Simulation summary

| compound | functional | remark | result |
|---|---|---|---|
| balanced reaction Mo(PF3)6(g) + 18 CH3CH(CH3)OH(g) ⟶ Mo(s) + 18 HF(g) + 6 PH3(g) + 18 CH3C(CH3)O(g) | rev-vdW-DF2 | this method missed its lab check, putting depositions too far uphill | Gibbs reaction energy at 300 °C, all gases at 1 bar each -0.49 eV |
| reaction 1/2 [RhCl(CO)2]2(g) + 1/2 SiH4(g) → Rh(s) + 1/2 SiCl2(g) + 2 CO(g) + H2(g) | optB88-vdW//rev-vdW-DF2 | this method missed its lab check, putting depositions too far uphill | Gibbs reaction energy at 200 °C, all gases at 1 bar each -0.24 eV; Gibbs reaction energy at 300 °C, all gases at 1 bar each -0.58 eV |